When F4 Pb1 Zn1 in I4<sub>1</sub>/a, tetragonal (element: F, temperature: 800, vacancies: 0) is calculated with PET-MAD corrected by r2SCAN, by classical dynamics, the log10 tracer self-diffusion coefficient of fluorine at 800 K with no defects introduced (DFT-corrected force-field MD, value or upper bound) is -6.58 cm²/s, the log₁₀ σ_F (ionic, 800 K, perfect crystal, value or upper limit) is -1.42 log₁₀ of S/cm and the F diffusion activation energy E<sub>a</sub> (pristine crystal, MD with a DFT-corrected MLIP) is 1.23 eV.

When F7 La1 Pb2 in Cm, monoclinic (element: F, temperature: 800, vacancies: 0) is calculated with PET-MAD corrected by r2SCAN, by classical dynamics (remark: from simulated cells that differ widely), the log10 tracer self-diffusion coefficient of fluorine at 800 K with no defects introduced (DFT-corrected force-field MD, value or upper bound) is -5.90 cm²/s and the log₁₀ σ_F (ionic, 800 K, perfect crystal, value or upper limit) is -0.76 log₁₀ of S/cm.

We ran PET-MAD corrected by r2SCAN, by classical dynamics on Be1 F6 Lu1 Rb1 in P2<sub>1</sub>/m, monoclinic (remark: an upper limit) and found that its log10 tracer self-diffusion coefficient of fluorine at 800 K with no defects introduced (DFT-corrected force-field MD, value or upper bound) is -8.29 cm²/s and its log₁₀ σ_F (ionic, 800 K, perfect crystal, value or upper limit) is -3.25 log₁₀ of S/cm.

We ran PET-MAD corrected by r2SCAN, by classical dynamics on Bi1 F6 K1 Pb1 in Imm2, orthorhombic (element: F, temperature: 800, vacancies: 0) and found that its log10 tracer self-diffusion coefficient of fluorine at 800 K with no defects introduced (DFT-corrected force-field MD, value or upper bound) is -4.92 cm²/s, its log₁₀ σ_F (ionic, 800 K, perfect crystal, value or upper limit) is 0.11 log₁₀ of S/cm and its F diffusion activation energy E<sub>a</sub> (pristine crystal, MD with a DFT-corrected MLIP) is 0.27 eV.